DFT results

r²SCAN predicts that Ti4N5 (space group No. 87) has a bare plasma frequency ω_pl of 3.53 eV, a v_F,rms of 4.68 ×10⁵ m/s, an interconnect figure of merit ρλ of 18.9 ×10⁻¹⁶ Ω m², a plasma frequency along the direction where it is lowest of 3.40 eV, a Drude plasma energy (maximum over directions) of 3.77 eV and a ρ_0λ along the best axis of 17.6 ×10⁻¹⁶ Ω m². r²SCAN gives Os2ErSi2 (space group No. 139) a bare plasma frequency ω_pl of 4.81 eV, a v_F,rms of 5.36 ×10⁵ m/s, an interconnect figure of merit ρλ of 11.9 ×10⁻¹⁶ Ω m², a plasma frequency along the direction where it is lowest of 4.45 eV, a Drude plasma energy (maximum over directions) of 5.47 eV and a ρ_0λ along the best axis of 9.33 ×10⁻¹⁶ Ω m².